TiRu2RhAl2 [Cmmm] by DFT (PBEsol) → lowest ω_opt(Γ) (< 0 if imaginary) 134.9 cm-1
MgHfO3 [R3c] by PET-OMAD-S (machine-learned potential) → bulk elastic modulus 163 GPa
V2Zn3 [P-1] by PET-OMat-S (machine-learned potential) → ω_max(Γ) of the simulation cell 288.5 cm-1
Al4Te3SeAt4 [P1], at 1 GPa by HSE06+D3 (remark: without LO-TO splitting) → ω_max(Γ) 402 cm-1